Computed values

Calculations on GaCuPdHf (F-43m, no. 216) with LDA (remark: doubtful: it includes the strain energy of another functional's geometry) yield a ΔEf of -0.53 eV atom⁻¹.
Calculations on the (100) surface of MgLaRhGe2 (I-4m2) (6.2 Å film) with HSEsol yield a density of states N(E) averaged over approximately EF ± 0.2 eV of 0.445 states/eV per atom.
Calculations on Lu_Ba in NiBa3O4 (R-3c, no. 167) (1/12 substitution) with HSE06 yield a computed occupied-unoccupied gap of 2.300 eV, a net spin magnetization integrated over the cell of 7 Bohr magnetons and a largest atomic spin magnetic moment of 1.532 Bohr magnetons.
Calculations on HfSeH2 (R-3m, no. 166) with MACE-MPA-0+D3(BJ) (machine-learned potential) yield an average volume per atom of 12.3 Å³/atom.
With PET-MAD-S 1.6 (machine-learned potential), we obtain for Zn3BeTe2S2 (Cmm2, no. 35) a G_VRH of 32.57 GPa, an E_VRH of 83.13 GPa, a maximum zone-centre vibrational frequency of the computational cell of 449.3 1/cm, an enthalpy of mixing ΔH_mix from the P-43m end members BeZn3Te4 and BeZn3S4 of 76.01 meV/atom, a Poisson's ratio (Voigt–Reuss–Hill average) of 0.276 and a longitudinal sound velocity vl (polycrystalline) of 4.653 km/s.
Calculations on CuFeSb2Te2 (Pmc21, no. 26) with HSE06 (remark: not the ground state) yield an average volume per atom of 29.4 Å³/atom.
Calculations on a neutral Mg vacancy in MgPt5Ag2 (C2/m) (32-atom cell, from the pure elements) with HSE06 (remark: doubtful: it includes the strain energy of another functional's geometry) yield an E_form of 3.38 eV.
Calculations on the (11-20) surface of HgZn4S3Te2 (R3m) (4.1 Å film) with PBEsol+D3(BJ) yield an electron affinity of 3.09 eV.